Computed values

compound & method & remark & result \\
\hline
Pm-3m Cu3Au(110) on Pm-3m K3AuO(110) & r²SCAN+rVV10 & this method failed a lab check: work of separation & work of separation 1.39 J m⁻² \\
interface between crystalline CrW and amorphous Al$_2$O$_3$, with 7 O/nm² at the interface & r²SCAN with HSE06 band edges & a learned potential made the glass; doubtful & Φ$_{Bp}$ 3.455 eV \\
hexagonal SrAgP (10$\bar{1}$0)/cubic MgSe (100) & r²SCAN+rVV10 with HSE06 band edges & - & VBO (SrAgP − MgSe) 1.91 eV; CBO (SrAgP − MgSe) 0.31 eV \\
orthorhombic Ca$_2$Sn (101)/tetragonal CsAgO (100) & r²SCAN+rVV10 with HSE06 band edges & - & VBO (Ca$_2$Sn − CsAgO) 2.90 eV; CBO (Ca$_2$Sn − CsAgO) 0.54 eV \\